Computed values

Compound  System  Method  Remark  Ni 2p3/2 binding energy shift relative to the substrate peak [eV]  Ni 2p3/2 BE shift from the substrate line (initial-state part only) [eV]  Final-state contribution to the Ni 2p3/2 core-level shift relative to the substrate peak [eV]
clean (010)-oriented NiSi surface (Pnma convention, b shorter than a and c)  surface Ni atom (bonded to 4 Si, and to Cl of the adsorbate; 0.2 Å above the adsorbate-free surface's top heavy atom) beside intact adsorbed TiCl4, at a coverage of 0.89/nm²  r²SCAN ΔSCF on r²SCAN+rVV10 geometries  its lab check passed, but had no case like this; the thin slab distorts; the surface is metastable, as it has a lower form; may be in another magnetic state; at best metastable, as a reacted form is lower  -0.73  -0.70  -0.03